First-principles data

Q: What does r2SCAN ΔSCF on r2SCAN+rVV10 geometries give for a C atom (in C8H24MoN4; bonded to 3 H and N; one of 8 alike) of reacted Mo(NMe2)4 (inserted into a surface Si-O bond) on amorphous SiO2 with 4.1 F per nm² (coverage 0.69 per nm²) (remark: its lab check passed, but had no case like this; one small patch, and a learned potential made the glass; the surface is metastable, as it has a lower form; other products may be lower)?
A: The E_B(C 1s) (adsorbate-free surface E_vac = 0, calibrated to one experimental line) is 290.59 eV.